[transition-state theory on r²SCAN+rVV10] aminated (001) surface of monoclinic HfO2 with bridging NH2 and OH densities of 3.8 and 3.8 nm⁻², respectively, reaction O-H* + HfCl4 → O-HfCl3* + HCl, surface cell area 1.06 nm², p = 10 Pa (remark: not checked against measurements; the slab has a lower form): Arrhenius desorption energy E_des of the gaseous product, T = 250 °C = 0.57 eV, log10 of the pre-exponential of the product desorption step in s⁻¹ at 250 °C = 15.7, log10 of the desorption rate constant of the gaseous product in s⁻¹ at 250 °C = 10.2